Simulation summary

## Pb4Sn2P2O13 (space group Imm2), same cell size and shape as Pb4Sn2Sb2O13
DFT (PBEsol) results
hole effective mass (harmonic mean over directions): 1.169 m_e

## GaAl2P3 (space group Imm2)
DFT (PBEsol) results
hole effective mass (harmonic mean over directions): 0.299 m_e

## GeS2 (space group Ibam), biaxially strained by +2.4% in the (001) plane
SCAN results
hole effective mass (harmonic mean over directions): 2.097 m_e

## BaSrHf2O6 (space group P4/mmm), under 12 GPa
DFT-LDA results
remark: doubtful
hole effective mass (harmonic mean over directions): 1.123 m_e

## TiSiO4 (space group Pmma), +2.25% biaxial strain in the (001) plane
vdW-DF-cx results
remark: doubtful
hole effective mass (harmonic mean over directions): 1.317 m_e

## Sn2TiS3Se3 (space group P3m1)
rSCAN results
hole effective mass (harmonic mean over directions): 0.250 m_e

## carobbiite (KF), uniaxial [001] strain of +2%
r2SCAN+D3(BJ)-ATM results
remark: doubtful
hole effective mass (harmonic mean over directions): 2.817 m_e

## SrAgSH (space group P4/nmm)
DFT (PBEsol) results
remark: doubtful
hole effective mass (harmonic mean over directions): 0.934 m_e

## CdCaF4 (space group Cmmm)
DFT (PBEsol) results
remark: doubtful
hole effective mass (harmonic mean over directions): 2.338 m_e

## SrLaInO4 (space group I4mm)
DFT (PBEsol) results
hole effective mass (harmonic mean over directions): 0.707 m_e

## HfSiO4 (space group P2), uniaxial [010] strain of -0.75%
DFT (PBE) results
remark: doubtful
hole effective mass (harmonic mean over directions): 2.961 m_e

## CaCN2 (space group R-3m), biaxially strained by -1% in the (0001) plane
r2SCAN meta-GGA results
hole effective mass (harmonic mean over directions): 0.858 m_e
energy relative to the unstrained structure: 1.007 meV atom⁻¹
average of the two in-plane principal stresses (tension taken as positive): -1.146 GPa

## Ba2SnTiO6 (space group P4mm), shear strain of +4.5% between the [001] and [100] directions
GLLB-SC results
remark: doubtful
hole effective mass (harmonic mean over directions): 1.380 m_e

## Ca3ZnF8 (space group Cmmm), -3.6% biaxial strain in the (100) plane, other dimensions held
DFT (PBEsol) results
remark: doubtful
hole effective mass (harmonic mean over directions): 4.260 m_e

## BaPbSn2O6 (space group P4/mmm)
r2SCAN meta-GGA results
remark: doubtful
hole effective mass (harmonic mean over directions): 1.441 m_e

## CaMgAsI (space group Pmm2)
PBE+D3 results
remark: doubtful
hole effective mass (harmonic mean over directions): 1.875 m_e